First-principles data

HfTa<sub>2</sub>C<sub>3</sub> [P-3m1, #164] was studied in PBEsol, where its energy of formation equals -0.54 eV/atom.

Ta4AlC2As [P-6m2] was studied in r2SCAN, where its energy of formation equals -0.62 eV/atom.